Simulation summary

Formula; Symmetry; System; Theory; Remark; Result
AgPt2Se3; P-3m1; -; r2SCAN+rVV10; -; computed bandgap 0.22 eV
Sc3AsTe2; R-3m; (01-12) surface; RPBE; on (01−12), next to Sc; "DFT-RPBE H2 dissociation barrier starting from the gas-phase molecule 0.62 eV; transition-state energy E_TS for dissociative adsorption of H2 with the RPBE functional 0.62 eV; final-state energy E_FS for H2 dissociation (adjacent fragments, RPBE) 0.21 eV"